Ag3AuCu2Sn2 [Pm] (-1.5% biaxial strain in the (010) plane) was studied in PBEsol (remark: doubtful), where its energy relative to the unstrained cell equals 2.257 meV/atom. α-Si3N4 (applied [0001]–[1-100] shear of +3.6%) was studied in GFN1-xTB (tight binding), where its energy relative to the unstrained cell equals 3.797 meV/atom and its shear stress equals 2.957 GPa. Within r2SCAN, an ultrathin sheet of Sn3HfSe6S2 (strained +1.5% along both in-plane axes) is found to have an energy relative to the unstrained cell of 4.626 meV/atom and a mean in-plane stress, positive in tension of 1.198 N/m. Within optB88-vdW, SrH4O3 [Pmc21] (-1.6% biaxial strain in the (100) plane) is found to have an energy relative to the unstrained cell of 1.296 meV/atom and a mean in-plane stress, positive in tension of -1.411 GPa. Within MACE-MPA-0 (machine-learned potential), MnFePtNi9 [P4mm] (-2.4% biaxial strain in the (110) plane, other dimensions held) is found to have an energy relative to the unstrained cell of 21.76 meV/atom and a mean in-plane stress, positive in tension of -13.36 GPa. 6H-ZnSe [P63mc] (uniaxial strain ε = +1.5% along [1-100]) was studied in Stillinger-Weber (force field), where its energy relative to the unstrained cell equals 1.193 meV/atom and its uniaxial stress, positive in tension equals 1.148 GPa. SnPb3SeTe3 [P4/mmm] (uniaxial strain ε = -1% along [110]) was studied in GFN1-xTB (tight binding), where its energy relative to the unstrained cell equals 2.897 meV/atom and its uniaxial stress, positive in tension equals -3.371 GPa. HgCd3S2Se2 [P3m1] (+2% biaxial strain in the (0001) plane) was studied in r2SCAN, where its energy relative to the unstrained cell equals 5.471 meV/atom and its mean in-plane stress, positive in tension equals 1.706 GPa.